Calculated properties

C4 Hf1 Mo1 Nb2 [C2/m], +0.75% uniaxial strain parallel to [001]
functional: DFT-HSE06
theoretical band gap: 0.00 eV